DFT results

Ga16Co3Sm4 [P4/mmm] was studied in r2SCAN, where its wavelength (dip in reflectance) equals 460 nm and its reflectance (dip in reflectance) equals 57 %.

Within r2SCAN, CoTi3Zr3As2 [P-62m] is found to have a wavelength (dip in reflectance) of 480 nm and a reflectance (dip in reflectance) of 44 %.

In4Ca3Ge2 [P-62m] was studied in r2SCAN, where its wavelength (dip in reflectance) equals 740 nm and its reflectance (dip in reflectance) equals 55 %.

Within r2SCAN, Zn3NiSr2Ge4 [P-4m2] is found to have a wavelength (dip in reflectance) of 560 nm and a reflectance (dip in reflectance) of 45 %.